{"compound": "K2TlTiCl6", "space_group": "P-1", "method": "r2SCAN+U+rVV10", "average electron effective mass [m_0]": 5.20}
{"compound": "BaCu2S2", "space_group": "Fddd", "method": "r²SCAN", "average electron effective mass [m_0]": 0.67}
{"compound": "C11H10N2O5S", "space_group": "P-1", "method": "r2SCAN+rVV10", "average electron effective mass [m_0]": 6.60}
{"compound": "PuTaO6", "space_group": "C2/m", "method": "r²SCAN", "average electron effective mass [m_0]": 1.50}
{"compound": "HoUSe4", "space_group": "C2/m", "method": "r2SCAN+rVV10", "average electron effective mass [m_0]": 7.20}
{"compound": "Ba5Al2Se8", "space_group": "Cmce", "method": "r2SCAN+rVV10", "average electron effective mass [m_0]": 0.94}
{"compound": "Cs3KZn2Cl8", "space_group": "P-3m1", "method": "r2SCAN+rVV10", "average electron effective mass [m_0]": 0.43}
{"compound": "Tl2GeSe3", "space_group": "P-1", "method": "r2SCAN+rVV10", "average electron effective mass [m_0]": 0.55}
{"compound": "C15H16F3NO4", "space_group": "P-1", "method": "r2SCAN+rVV10", "average electron effective mass [m_0]": 3.30}
{"compound": "CaMn2F10", "space_group": "C2", "method": "r2SCAN+U", "average electron effective mass [m_0]": 1.70}
{"compound": "C24H20Cl2CuN4O4", "space_group": "P-1", "method": "r2SCAN+rVV10", "average electron effective mass [m_0]": 17.00}
{"compound": "beta-zirconium nitride bromide", "method": "r2SCAN+rVV10", "average electron effective mass [m_0]": 0.81}
{"compound": "Na3MnH7", "space_group": "Fmm2", "method": "r²SCAN", "average electron effective mass [m_0]": 1.90}
{"compound": "VO2 (vanadium dioxide)", "space_group": "C2/m", "method": "r2SCAN+U", "average electron effective mass [m_0]": 2.90}
{"compound": "Na2PdIBr6", "space_group": "P1", "method": "r2SCAN+rVV10", "average electron effective mass [m_0]": 4.90}
{"compound": "SrIn(BF4)F2", "space_group": "P1", "method": "r2SCAN+rVV10", "average electron effective mass [m_0]": 1.10}
{"compound": "NaAcO2", "space_group": "I41/amd", "method": "r²SCAN", "average electron effective mass [m_0]": 0.39}
{"compound": "Dy2VO5", "space_group": "P21/c", "method": "r2SCAN+U", "average electron effective mass [m_0]": 6.80}
{"compound": "Rb2KSbS4", "space_group": "I-42m", "method": "r2SCAN+rVV10", "average electron effective mass [m_0]": 0.71}
{"compound": "SrCu3Hf4O12", "space_group": "Im-3", "method": "r²SCAN", "average electron effective mass [m_0]": 4.70}
{"compound": "TlSr2Al2F11", "space_group": "I4/mmm", "method": "r²SCAN", "average electron effective mass [m_0]": 1.30}
{"compound": "ordered CdTe0.25S0.75", "space_group": "R3m", "method": "r2SCAN+rVV10", "average electron effective mass [m_0]": 0.13}
{"compound": "KNdGeS4", "space_group": "P21", "method": "r2SCAN+rVV10", "average electron effective mass [m_0]": 1.20}
{"compound": "NH4CsF2", "space_group": "Pnma", "method": "r²SCAN", "average electron effective mass [m_0]": 0.52}